| Compound | Space group | Case | Method | Remark | Result | experimental value |
|---|---|---|---|---|---|---|
| Li2MgGeO4 | Pc | - | DFT (r2SCAN) | - | enthalpy of formation -2.4 eV atom⁻¹ | - |
| Y4As3 | I-43d | (110) surface | r²SCAN+D4 | - | surface formation energy 1.2 J m-2 | - |
| CuAl3P2Se2 | P-4m2 | - | r²SCAN+rVV10 | - | crystallographic density Dx 3.62 g/cm3; decomposition energy ΔEd (compound minus competing phases) 6 meV atom⁻¹; cohesive energy 4.21 eV atom⁻¹ | - |
| K3BiAs6Se12 | P-3 | (0001) surface plane | DFT (r2SCAN) | on (0001), next to Se | energy barrier for dissociating gaseous H2 on the surface (r²SCAN) 1.732 eV; r2SCAN dissociative adsorption energy of H2 (adjacent fragments) 1.33 eV; ETS for H2 dissociation in r2SCAN 1.73 eV | - |
| BaMg(SeO3)2 | P21/c | - | hybrid DFT (HSE06) | - | calculated lowest direct bandgap 5.36 eV; calculated Eg^SOC 5.28 eV | - |
| Ta5Ga2Si | I4/mcm | - | DFT (r2SCAN) | - | crystallographic density Dx 13.68 g/cm3; decomposition energy ΔEd (compound minus competing phases) 36 meV atom⁻¹; N(EF) 0.57 per eV per atom | - |
| TbAl | Cmcm | (010) surface plane | DFT (r2SCAN) | - | surface formation energy 0.9 J m-2 | - |
| Cu2SnTe2Se | Imm2 | (051) surface | r²SCAN+rVV10 | - | surface formation energy 0.5 J m-2 | - |
| ordered In0.5Ga0.5AlO3 | Cm | - | G0W0@r²SCAN | - | calculated Eg^QP (G₀W₀) 5.56 eV | - |
| Cu12Ga3Ge | Pmm2 | - | DFT (r2SCAN) | - | crystallographic density Dx 8.89 g/cm3; decomposition energy ΔEd (compound minus competing phases) 7 meV atom⁻¹; cohesive energy 3.77 eV atom⁻¹; N(EF) 0.29 per eV per atom | - |
| Nb48Si15P | P1 | - | DFT (r2SCAN) | - | crystallographic density Dx 7.51 g/cm3; decomposition energy ΔEd (compound minus competing phases) 8 meV atom⁻¹; cohesive energy 6.47 eV atom⁻¹; N(EF) 0.60 per eV per atom | - |
| Zr2TiO6 | Pbcn | - | r²SCAN+rVV10 | - | enthalpy of formation -3.7 eV atom⁻¹ | - |
| quartz-type BPO4 | - | - | r²SCAN+rVV10 | - | crystallographic density Dx 3.11 g/cm3; decomposition energy ΔEd (compound minus competing phases) 18 meV atom⁻¹; cohesive energy 6.04 eV atom⁻¹ | density = 3.05 g/cm³ (quartz type, sink-float) |
| CrGeTe3 | R-3 | - | r²SCAN+rVV10 | - | sliding barrier ΔE_slide 1.90 meV Å⁻²; sliding energy barrier (higher value if there are two interlayer gaps) 1.90 meV Å⁻² | - |
| Zn2GaPN4 | I-4 | - | r²SCAN+rVV10 | - | crystallographic density Dx 5.67 g/cm3; decomposition energy ΔEd (compound minus competing phases) 11 meV atom⁻¹; cohesive energy 4.29 eV atom⁻¹ | - |
| CeCuGe | P63/mmc | - | DFT (r2SCAN) | - | calculated bandgap 0.0 eV | - |